Calculated properties

Crystal  System  Theory  Remark  Log10 of the rate constant of crossing the barrier in s⁻¹ (from the adsorbed state, 300 °C)  Log10 of the rate constant of crossing the barrier in s⁻¹ (from the adsorbed state, 400 °C)
α-cristobalite SiO2(101) with 4.9 single silanols per nm²  reaction O-Ti(C5H5)(NMe2)2* + NH3 → O-Ti(C5H5)(NH2)(NMe2)* + HNMe2 (co-reactant's ligand exchange; following O-H* + TiCp(NMe2)3 → O-Ti(C5H5)(NMe2)2* + HNMe2; the grafted Ti is bonded to one O of the surface), 1.63 nm² cell  transition-state theory on HSE06-D3(BJ)//r2SCAN+rVV10 with a ωB97M-V cluster correction  r2SCAN+rVV10 missed its lab check on barriers; a higher saddle may lie on the way  2.3  3.6